Computed values

* bare Ge(100), with buckled dimers (p(2×2)), Ta atom (in C8H24N4Ta; bonded to 4 N, and to Ge of the surface) of reacted Ta(NMe2)5 (split into C8H24N4Ta (on Ge) and C2H6N (on Ge)), coverage 0.78 per nm²: r2SCAN+rVV10 (remark: other products may be lower) d_min(Ta–N) 1.97 angstrom, maximum Ta–N bond length 2.03 angstrom, length of the Ta-Ge bond to the substrate 2.79 angstrom, height along the surface normal, measured from the adsorbate-free slab's topmost heavy atom 2.5 angstrom
* proton-transfer transition state of the gas-phase ligand exchange HfI4 + CH3C(O)OH → Hf(CH3C(O)O)I3 + HI, on the S = 0 spin surface: ωB97X-D3(BJ) magnitude of ν_imag 820 1/cm, net Hirshfeld charge on the first reactant moiety -0.06 e
* Si40C44H60 model of a-SiC:H at 42 at% H, reaction Si-Si + H2S → Si-SH + H-Si of one molecule with one Si-Si bond, search over bonds of this kind, lowest result: rev-vdW-DF2 on r2SCAN+rVV10 geometries (remark: barely checked against measurements; the glass is a bond-switching model; probably about 0.2 eV too low, to judge by coupled cluster on molecules) transition-state energy relative to the gas-phase molecule and pristine glass 0.89 eV
* wurtzite AlN (space group P63mc), Ga on Al's site next to a vacancy of Al, charge -2, spin 1/2, about Cs symmetry, nucleus: N with 2 Al at 1.86 Å and 1 Ga at 1.92 Å, with the most spin: r2SCAN on HSE06 geometries C_Q(¹⁴N) 4.50 MHz, net spin within the atom's Voronoi cell 0.759 electrons
* amorphous In-Ga-Zn-O (In:Ga:Zn = 2:1:2), O atom (bonded to 4 In; 3.75 Å from the defect) at an O vacancy (charge 0; the missing O was bonded to 1 In, 1 Ga and 1 Zn; nearest metals Ga at 1.7 Å, Zn at 1.8 Å, Zn at 2.6 Å, In at 2.9 Å and Ga at 3.7 Å): HSE06 on r2SCAN geometries (remark: such values missed their lab check; a learned potential made the glass) C_Q(¹⁷O) -3.20 MHz
* ordered Ga0.875Al0.125As (space group F-43m, cubic), Fe_{Al} center, ordered alloy: HSE06 (remark: spin-orbit coupling matters here, and is left out; less sure for a partly filled d or f shell; this method missed its lab check) acceptor level (−/0) above E_v 0.40 eV, acceptor level (−/0) below E_c 1.08 eV
* W(110)/a-Al2O3/W(110) (+6.2 O/nm²), O atom (bonded to 2 Al at 1.77 to 1.87 Å and 1 W at 2.53 Å; bonded to the added W; 4.6 Å into the amorphous Al2O3 from the electrode's outer plane) at W on Al's site (2.4 Å into the amorphous Al2O3 from the electrode's outer plane) in a stack: LAK ΔSCF on r2SCAN geometries (remark: atoms' shifts narrowly missed their lab check; one small model of the interface; the stack has a lower, rebuilt form; includes a wider rearrangement of the stack) O 1s binding energy shift with respect to the same atom without the defect -2.21 eV
* (111) face of silicon with every top atom singly terminated by hydrogen and a subsequent HCl loading of 3.5 nm⁻², recoil ejection of Cl from the surface, single recoil event of 4.271 eV, outermost Cl knocked outward at 0° to the surface normal, 1 Cl-Si bond to the substrate, 1.15 nm² supercell at 0 K: r2SCAN molecular dynamics emission angle θ with respect to the surface normal as the Cl3Si comes clear 26 deg, in-plane COM kinetic energy of the outgoing Cl3Si as it escapes the surface 0.04 eV, internal kinetic energy E_kin,int of Cl3Si on clearing the surface 0.52 eV, kinetic energy in the slab upon escape of the Cl3Si species 0.16 eV, maximum substrate atom displacement at the moment of Cl3Si escape 0.40 angstrom
* Fe adatom on bare InP(110): r2SCAN+rVV10 (remark: functionals disagree on its spin) shortest distance to an P atom at the transition state of the lowest-barrier hop 2.39 angstrom, z_TS − z_top(clean) for the lowest-barrier hop -0.14 angstrom, Bader charge at the transition state of the lowest-barrier hop 0.54 e, adatom spin moment magnitude (Hirshfeld) at the lowest-barrier hopping saddle point 3.30 μB
* the aqueous cleavage of the Si-Si bond of SiH(NH2)2-SiH3 (a cluster model of silicon-rich nitride) by F⁻, 3 further explicit waters, etchant at 1 mol/L, associative path: ωB97M-V/SMD//B3LYP-D4 (remark: this method missed its lab check) gas-phase ΔE_el part of the activation Gibbs energy at 25 °C -44.2 kJ mol⁻¹, continuum solvation contribution to the Gibbs energy of activation at 25 °C 52.7 kJ mol⁻¹, ZPE correction to the activation free energy at 25 °C -6.8 kJ mol⁻¹, thermal enthalpy contribution to the Gibbs free energy of activation at 25 °C -2.3 kJ mol⁻¹, entropic contribution (−TΔS‡) to the Gibbs free energy of activation at 25 °C 57.4 kJ mol⁻¹
* La2O3 with an amorphous structure, reaction La-O + H2 → La-H + H-O of one molecule with one La-O bond, one representative scissile bond (2.31 Å), attacked La centre bound to 5 O, leaving-group O bound to 4 La at 98°, 103° and 124° to the scissile bond: PBE0-D3(BJ) on r2SCAN+rVV10 geometries (remark: barely checked against measurements; a learned potential made the glass; other bonds change too; probably about 0.2 eV too low, to judge by coupled cluster on molecules; the search is unsure in glasses with a metal; the attacked bond doesn't fully break) transition-state energy relative to the gas-phase molecule and pristine glass 0.69 eV, activation energy relative to the molecule's lowest-energy state next to the bond 0.16 eV
* a-Ga-Zn-O (cation ratio Ga:Zn = 5:1), O atom (bonded to 2 Ga and 1 Zn; 2.42 Å from the defect) at interstitial H (charge +1; as a hydroxyl; nearest metals Ga at 2.5 Å, Ga at 2.5 Å, Ga at 2.8 Å, Zn at 3.1 Å and Zn at 3.3 Å): HSE06 on r2SCAN geometries (remark: such values missed their lab check; a learned potential made the glass) C_Q(¹⁷O) 5.84 MHz